- bare tungsten(110), reaction Mo(NtBu)2(NMe2)2 → Mo(NtBu)2(NMe2)* + NMe2* (Mo(NtBu)2(NMe2)2 = bis(tert-butylimido)bis(dimethylamido)molybdenum) at a full inhibitor layer of aniline (bound by aniline → C6H6N* + ½ H2; 2.7 per nm²), 1.48 nm² surface unit cell: r2SCAN+rVV10 Bader atomic charge of the W atom taking part in the reaction, at the transition state 0.54 e, Bader atomic charge of the Mo atom taking part in the reaction, at the transition state 2.02 e, Bader atomic charge of the N atom taking part in the reaction, at the transition state -1.16 e